We ran B2GP-PLYP-D3(BJ)//ωB97X-D3(BJ) on gaseous RhMe(CO)3 (name: tricarbonyl(methyl)rhodium) (remark: not checked against measurements) and found that its IP_vert is 8.65 eV, its adiabatic ionization potential is 8.49 eV, its vertical electron affinity is 0.74 eV, its electron affinity E(optimized neutral) − E(optimized anion) is 1.00 eV and its vertical photodetachment energy of the anion is 1.10 eV. When the ligand-exchange equilibrium [WO(O2)2(H2O)2] + H2O2 ⇌ [WO(HO2)(H2O2)(O2)(OH)] + H2O in water (ligand, in any protonation state: peroxide) is calculated with ωB97M-V/SMD//B3LYP-D4 with no outer waters (remark: not checked against measurements, and ωB97M-V/SMD's mean absolute error on binding constants is 8.1 log units), the log10 equilibrium constant (25 °C) is -5.6 and the standard molar Gibbs energy of reaction at 25 °C is 32.0 kJ/mol. When the aqueous cleavage of the Ge-Si bond of Ge(OSiH3)2(SiH3)-SiH3 (a cluster model of SiGe under its native oxide) by HF (3 further explicit waters, etchant at 1 mol/L, associative path) is calculated with B3LYP-D4/C-PCM (remark: this method missed its lab check; ωB97M-V's barriers for Ge and SiGe are far above those from measured etch rates), the Gibbs energy change at 25 °C on going from the structure at the foot of the ωB97M-V barrier to the one at its top is 171.9 kJ/mol. We ran HSE06 on r²SCAN+rVV10 geometries on ZnO (wurtzite), Mg content 4.17% of cation sites (no applied stress, one quasirandom Zn46Mg2O48 supercell, single-domain homogeneous reversal by way of the h-BN-type structure) and found that its calculated E_gap (at the transition state) is 2.79 eV. When an O atom (in CH3O3S, which has no bond to the surface; bonded to S; accepting an H bond from O; one of 3 alike) of reacted MeSO3H (split into CH3O3S (with no bond to the surface) and H (on O)) on O-terminated TiN(111) (1 ML of O on the sites of the next N layer, with H on one third of the O atoms) (adsorbed at an areal density of 1.08/nm²) is calculated with r²SCAN ΔSCF on r²SCAN+rVV10 geometries (remark: not checked against measurements; an idealized termination; other products may be lower), the initial-state part of the O 1s shift (relative to O bonded to S in gaseous MeSO3H, after adding the adsorbate-free surface's work function) is -1.31 eV. We ran LAK on r²SCAN geometries on an O atom (bonded to 2 Ga and 1 Zn at 1.84 to 1.97 Å) in amorphous Ga-Zn mixed oxide with a molar Ga-to-Zn ratio of 2:1 (sample 2, generated by quenching, no defect introduced) (remark: such values missed their lab check; a learned potential made the glass) and found that its nuclear quadrupole coupling constant C_Q of ¹⁷O is 5.00 MHz. We ran CCSD(T)//ωB97X-D3(BJ) on the gas-phase dissociation SiH3(nPr) → SiH2(nPr) + H (remark: not checked against measurements) and found that its dissociation energy at 0 K is 3.93 eV. We ran DD-r²SCAN + one-dimensional multiphonon theory with HSE06 coupling on Sb(Ga) in IGZO (space group P2/m) (ordered-cation model, N↑ − N↓ equivalent to 1 μB at q = +1 and 0 μB at q = 0) (remark: one charge is never the lowest (negative U); near or past the s-wave limit, so it only shows fast capture; such values missed their lab check badly, and real capture can be far faster) and found that its direct NMP electron capture cross section, 300 K, charge state +1 is 3.3e-12 cm². We ran r²SCAN+rVV10 on Mo(CO)6 adsorbed on a full inhibitor layer of butylamine (bound by BuNH2 → C4H10N* + ½ H2; 6.1 per nm²), less one molecule per cell, on clean (110) facet of W (simulation cell cross-section 1.48 nm²) (remark: not checked against measurements; it binds more strongly between the inhibitors) and found that its E_ads of the molecule (negative = bound) is -0.40 eV. When the reaction O-H* + Si(nPr)Cl3 → O-Si(nPr)Cl2* + HCl (Si(nPr)Cl3 = trichloro(propyl)silane) on a-SiO2 slab with 4.1 surface OH per nm² (simulation cell cross-section 1.45 nm²) is calculated with rev-vdW-DF2//r²SCAN+rVV10 (remark: not checked against measurements; one patch of a glass that a learned potential made; the slab has a lower form), the ΔE, separated reactants → adsorbed products is -0.90 eV, the E(separated products) − E(separated reactants) is -0.44 eV, the annealed-surface reaction energy, separated reactants to separated products is -0.60 eV and the energy of desorption of the volatile product is 0.46 eV. We ran HSE06 on r²SCAN geometries on an In atom (bonded to 6 O; 3.65 Å from the defect) at interstitial H (charge -1; as a hydroxyl; nearest metals In at 2.6 Å, In at 2.6 Å, Zn at 2.7 Å, Zn at 2.8 Å and Zn at 3.0 Å) in amorphous indium gallium zinc oxide with an atomic ratio of In:Ga:Zn = 2:1:2 (remark: such values missed their lab check, which had only other elements; a learned potential made the glass; it may ionize in a larger cell; metals trap two of the electrons, and in HSE06 such forms are almost never as stable as charge +1; includes a lasting rearrangement of the glass; the sign means little, as η is near 1) and found that its ¹¹⁵In quadrupolar coupling constant C_Q is -190 MHz. We ran transition-state theory on optB88-vdW//r²SCAN+rVV10 (no better than guessing on published processes) on the initial uptake of isopropoxodimethylaluminium with no inhibitor on pristine Cu(111) compared with an amorphous Si3N4 surface carrying 4.3 NH2 and 4.3 NH groups per nm² (precursor supplied at 10 Pa) (remark: r2SCAN+rVV10 missed its lab check on sticking probabilities; first steps on ideal surfaces, not a film's selectivity; one patch of a glass that a learned potential made; the limits are for a further step that takes 1 s or no time; the slab has a lower form; this approach missed its lab check on selectivity; uptake on Cu(111) may be too high) and found that its lower limit of log_10[R_uptake(Cu(111))/R_uptake(Si3N4)] at 350 °C is -1.3 and its upper limit of log10 of the uptake rate on Cu(111) over that on Si3N4 at 350 °C is -0.2.